Computed values

Calculations on orthorhombic Sc4SnSiO4 (Cmmm) with GGA-PBEsol (remark: doubtful: the cell and its end members may not have kept one structure) yield an energy of mixing from Sc2SnO2 and Sc2SiO2 in the I4/mmm structure of 3.778 meV/atom.